formula, space group, system, method, calculated band-gap energy [eV]
Zr₄TiN₅, I4/m, "(110) surface, film thickness 15.1 Å", r2SCAN, 0.00